First-principles data

When Ir substituting for Nb in a sheet of Nb2PdTe6 (1 in 6) is calculated with HSE06, the electronic DOS in a window of about ±0.4 eV centered on the Fermi energy is 0.170 states/eV per atom.
We ran PBEsol on Cr substituting for Mn in G-phase Al12Mn (1 in 4) and found that its electronic DOS in a window of about ±0.4 eV centered on the Fermi energy is 0.320 states/eV per atom.
We ran r2SCAN+SOC on the hexagonal HfPo (11-20) surface [P63/mmc] (3.7 Å film) and found that its electronic DOS in a window of about ±0.4 eV centered on the Fermi energy is 1.284 states/eV per atom.
We ran HSE06 on orthorhombic Mo2W4Hf2Si15As [Amm2] and found that its electronic DOS in a window of about ±0.4 eV centered on the Fermi energy is 0.220 states/eV per atom.
When Pt substituting for Au in cubic NiAuSb [F-43m] (1 in 8) is calculated with r2SCAN, the electronic DOS in a window of about ±0.4 eV centered on the Fermi energy is 0.542 states/eV per atom.
When Ag substituting for Sc (15-fold site) in hexagonal Sc5Ge3 [P63/mcm] (1 in 20) is calculated with r2SCAN+D3(BJ), the electronic DOS in a window of about ±0.4 eV centered on the Fermi energy is 0.575 states/eV per atom.
We ran r2SCAN on Sc substituting for Rh in RhSn2 [I4/mcm] (1 in 8) and found that its electronic DOS in a window of about ±0.4 eV centered on the Fermi energy is 0.420 states/eV per atom.
We ran rev-vdW-DF2 on S substituting for P in rhombohedral SrGe2P2 [R-3m] (1 in 14) and found that its electronic DOS in a window of about ±0.4 eV centered on the Fermi energy is 0.185 states/eV per atom.
We ran r2SCAN+SOC on a neutral Pt-on-Ge antisite in cubic Pt7Ge [Fm-3m] (32-atom cell) and found that its electronic DOS in a window of about ±0.4 eV centered on the Fermi energy is 1.045 states/eV per atom.
When a neutral S-on-Se antisite (site 1 of 5) in trigonal Mo2Ta2S3Se5 [P3m1] (48-atom cell) is calculated with LDA, the electronic DOS in a window of about ±0.4 eV centered on the Fermi energy is 0.374 states/eV per atom.
When Si substituting for In in hexagonal InZr2N [P63/mmc] (1 in 8) is calculated with r2SCAN, the electronic DOS in a window of about ±0.4 eV centered on the Fermi energy is 0.384 states/eV per atom.
When MgCr3Fe2O8 [R3m] is calculated with LDA, the electronic DOS in a window of about ±0.4 eV centered on the Fermi energy is 0.514 states/eV per atom, the spin polarisation near the Fermi level is -3.21 % and the largest atomic spin magnetic moment is 3.541 μB.